DFT results

lanthanum scandium oxide (LaScO₃) (R3̄c) | LAK | mh* (harmonic average over directions) 0.900 m_0
GaAlP₂ (Cm) | PET-MAD-S 1.6 (machine-learned potential) | mean atomic volume 20.4 Å³/atom
Al₄Te₂SeS, substitutional I on the S site in a sheet, sublattice concentration 1/4 | SevenNet-0 (machine-learned potential) | energy of substitution 0.32 eV
Cu (Fm-3m), (111) surface, 22.7 Å film | PBEsol | WF 4.93 eV; vs experiment: work function 4.94 eV (single crystal, (111) face, clean surface)
Ga₃InSe₂S₂ (P3m1), substitutional Zn on the In site, sublattice concentration 1/4 | MACE-MPA-0+D3(BJ) (machine-learned potential) | energy of substitution 0.04 eV
Cu₂SeO₅ (C2/m) | PBE | net magnetic moment μ 0.03 Bohr magnetons per atom
Cd₃ZnSe₂S₂ (Pm) | PBEsol | mass density 5.212 g/cc | mean nearest-neighbor separation 2.464 angstrom | unit-cell parameter a 6.728 angstrom | b-axis length 4.099 angstrom | lattice constant c 7.218 angstrom | cell angle beta (conventional cell) 90.38 deg
InCdScO₄ (R3m), neutral Cd vacancy defect, 49-atom supercell | r²SCAN | average outward movement of the atoms coordinating the defect site 0.014 angstrom | maximum host-atom displacement 0.104 angstrom